Calculated properties

We ran DFT (r2SCAN) on SnSi4C5 [P3m1] and found that its computed widest DOS gap near the Fermi level E_F is 1.159 eV and its computed electronic gap between occupied and empty levels is 1.159 eV.
We ran DFT (LDA) on gamma-brass Cd8Au5 (remark: doubtful) and found that its DOS within ~0.4 eV of E_F is 0.211 states/eV per atom.
In the lab, bulk In2O3 (cubic, Ia-3) shows a band gap of 2.8 eV (direct). When a corundum-type In2O3(0001) slab (4.9 Å thick) is calculated with HSE06@PBE, the computed smallest direct gap is 2.542 eV.
When a neutral Li interstitial in BN [P-6m2] (48-atom cell) is calculated with rev-vdW-DF2, the maximum host-atom displacement is 0.424 Å.
In experiments on NbLiO3 (R3c), the optical gap is 3.78 eV (single crystal, indirect, non-reduced crystal, optical absorption). When rhombohedral NbLiO3 [#161] is calculated with HSEsol, the computed energy band gap is 4.84 eV.
We ran DFT (r2SCAN) on the neutral carbon interstitial in NiPtCo2 [#47] (cell size N_atoms = 32) and found that its DOS within ~0.4 eV of E_F is 0.809 states/eV per atom, its spin polarization near the Fermi level is -66.99 % and its maximum atom-resolved spin moment is 2.091 μB.
When an inverse Heusler RuMn2Si(110) slab (8.1 Å thick) is calculated with DFT-PBE (remark: doubtful), the computed energy band gap is 0.00 eV.
We ran MACE-MPA-0 (machine-learned potential) on a FeW2B2(100) slab [#71] (6.3 Å thick) and found that its surface formation energy is 3.96 J/m².
Experiment gives MoSe2 (P63/mmc) a formation enthalpy of -234.4 kJ/mol (298 K, fluorine combustion calorimetry). We ran rev-vdW-DF2 on MoSe2 [#11] and found that its heat of formation is -0.57 eV/atom.
We ran PBE+D3(BJ) on tolbachite (CuCl2) and found that its net magnetic moment μ is 0.33 μ_B/atom.
We ran HSE06@PBE on a free-standing 2D crystal of Sn3Se4S2 [#2] (2L) and found that its conduction band minimum below the vacuum level is 5.02 eV.
Measurements on bulk ScN (Fm-3m) find a band gap of 0.9 eV. We ran DFT-PBEsol on a rock salt ScN(001) slab (6.7 Å thick) (remark: doubtful: the gap is so narrow that the bands may be crossed or inverted) and found that its computed energy band gap is 0.05 eV.
When scandium substituting for aluminum (site 2 of 2) in ordered Ga0.5Al0.5N [#156] (sublattice concentration 1/8) is calculated with DFT-PBEsol, the substitutional energy is 0.04 eV.
We ran r2SCAN+D3(BJ) on nitrogen substituting for oxygen (4-fold site) in Li2GeO3 [#36] (sublattice concentration 1/18) and found that its total magnetization of the cell is 1 μB and its maximum atom-resolved spin moment is 0.578 μB.
When AlGaIn2Sb4 [#111] is calculated with DFT-PBE (remark: doubtful), the elastic modulus C44 is 28.18 GPa, the VRH Poisson's ratio is 0.302 and the Vickers hardness H_V from an empirical formula is 2.865 GPa.
When zinc substituting for indium (site 8 of 8) in In8N7As [#8] (with 6.25% zinc) is calculated with DFT (r2SCAN), the DOS within ~0.4 eV of E_F is 0.051 states/eV per atom.
Experimentally, bulk ZnO (wurtzite, P63mc) has a band gap of 3.35 eV (300 K, direct). When the (10-10) surface of wurtzite ZnO [P63mc] (14.2 Å film) is calculated with GLLB-SC, the computed energy band gap is 2.31 eV.
When Na2ZnSiO4 [Pc] is calculated with HSE06@PBE, the computed energy band gap is 5.13 eV.
We ran DFT (r2SCAN) on MoNb2Si6 [#21] and found that its DOS within ~0.4 eV of E_F is 0.294 states/eV per atom.
Experiment gives the (110) surface of GaAs (F-43m) an electron affinity of 4.07 eV (single crystal, (110) face, photoelectric threshold minus gap). We ran DFT-PBE on a GaAs(110) slab (12.2 Å thick) and found that its conduction band minimum below the vacuum level is 4.06 eV.
We ran DFT (r2SCAN) on a neutral Sc interstitial in ScAl2N3 [P63mc] (48-atom cell) and found that its total magnetization of the cell is 1 μB.
When the (100) surface of In5PAs4 [I-4m2] (8.6 Å film) is calculated with DFT (LDA), the ionisation energy is 5.04 eV.
When bismuth substituting for arsenic (next to 4 Ga) in AlGa2NAs2 [#44] (sublattice concentration 1/10) is calculated with DFT-PBE, the substitutional energy is 1.70 eV.
When Ba substituting for K in KO3Cl phase II [R3m] (1 in 7) is calculated with PET-OMat-S (machine-learned potential) (remark: doubtful: it relaxed to a cell whose proportions differ from the given one's by over 8%), the substitutional energy is -2.21 eV.